Simulation summary

Within r2SCAN meta-GGA, B at the Σ5 (310)[001] symmetric tilt grain boundary in fcc Ir (solute coverage 1.07 atoms/nm²) (remark: this method missed its lab check) is found to have a segregation energy from its most stable site in bulk Ir (negative if bound) (most stable site) of -1.77 eV.